formula	symmetry	case	method	remark	result
ZrC (zirconium carbide)	No. 225	(111)-oriented surface, 16.3 Å slab, relaxed in the 1×1 cell, cut between atomic planes 1.36 Å apart, with Zr outermost on one side and C on the other, on the side cut with C outermost, for the C atom 1.06 Å below the outermost atom	r²SCAN	may depend on the slab's thickness; r2SCAN probably overstates the clean faces' magnetism; the clean faces are a reconstruction, which may need heat to form	outward displacement from the bulk site -1.85 Å; lateral displacement from the bulk site 0.94 Å; Bader charge -1.29 e; shortest C-C distance 1.333 Å; atomic magnetic moment 0.02 μB
amorphous In-Ga mixed oxide with a molar In-to-Ga ratio of 1:5	-	O atom (bonded to 1 In and 2 Ga at 1.82 to 2.19 Å), defect-free, quenched sample 4	HSE06 on r2SCAN geometries	such values missed their lab check; a learned potential made the glass	quadrupole coupling C_Q of ¹⁷O 6.05 MHz